Calculated properties

At the r2SCAN+D3(BJ) level, a neutral germanium vacancy (VGe) in hexagonal Ge3 Nb2 Zr3 (No. 193) (32-atom cell, μ_i = μ_i(pure element)) shows a defect formation enthalpy ΔH_f of 4.1 eV. At the MS0 level, a neutral In vacancy (site 1 of 6) in In6AlP5Sb2 (P1) (28-atom cell, from the pure elements) (remark: doubtful: it includes the strain energy of another functional's geometry) shows a defect formation enthalpy ΔH_f of 2.8 eV. At the MACE-MPA-0 (machine-learned potential) level, a neutral native rubidium interstitial (Rb_i) in tetragonal Mg4 Rb1 Sb3 (No. 123) (32-atom cell, μ_i = μ_i(pure element)) shows a defect formation enthalpy ΔH_f of 0.8 eV. At the DFT (r2SCAN) level, a neutral tungsten vacancy (VW) in tetragonal Mo5 Ta1 W2 (No. 139) (32-atom cell, μ_i = μ_i(pure element)) shows a defect formation enthalpy ΔH_f of 4.1 eV. At the hybrid DFT (HSE06) level, a neutral vanadium vacancy (Vac_V) in cubic Al1 Pd1 V6 (No. 200) (32-atom cell, μ_i = μ_i(pure element)) (remark: doubtful: it includes the strain energy of another functional's geometry) shows a defect formation enthalpy ΔH_f of 2.7 eV. At the MACE-MPA-0 (machine-learned potential) level, neutral antisite zinc on the scandium sublattice (ZnSc) in rhombohedral Ga2 Pt2 Sc1 Zn2 (No. 166) (28-atom cell, μ_i = μ_i(pure element)) shows a defect formation enthalpy ΔH_f of 2.0 eV. At the DFT (LDA) level, a neutral strontium vacancy (VSr) in trigonal Au3 Ga6 Sr2 (No. 157) (33-atom cell, μ_i = μ_i(pure element)) (remark: doubtful: it includes the strain energy of another functional's geometry) shows a defect formation enthalpy ΔH_f of 3.8 eV. According to MACE-MPA-0 (machine-learned potential), a neutral Ar interstitial in Zr3S (P1) (32-atom cell, S-rich) has a defect formation enthalpy ΔH_f of 1.0 eV. At the r2SCAN+SOC level, a neutral ruthenium vacancy (VRu) (next to 1 Al and 7 Ti) in orthorhombic Al1 Ru6 Ti5 (No. 71) (24-atom cell, μ_i = μ_i(pure element)) (remark: doubtful: it includes the strain energy of another functional's geometry) shows a defect formation enthalpy ΔH_f of 3.3 eV. According to hybrid DFT (HSE06), a neutral O interstitial in Cr2TiO4 (Fddd) (28-atom cell, from the pure elements) has a defect formation enthalpy ΔH_f of -1.3 eV. According to PET-OMat-S (machine-learned potential), a neutral strontium vacancy (VSr) in hexagonal As4 Ca3 P2 Sr3 (No. 189) (36-atom cell, μ_i = μ_i(pure element)) has a defect formation enthalpy ΔH_f of 3.8 eV. According to SCAN+rVV10, neutral antisite silicon on the titanium sublattice (SiTi) (site 1 of 2) in orthorhombic Hf1 O8 Si1 Ti2 (No. 44) (48-atom cell, μ_i = μ_i(pure element)) (remark: doubtful: it includes the strain energy of another functional's geometry) has a defect formation enthalpy ΔH_f of 2.2 eV.